Simulation summary

[DFT (r2SCAN)] Ag2F (space group P-3m1), (11-20) surface, 7.2 Å film: WF = 4.15 eV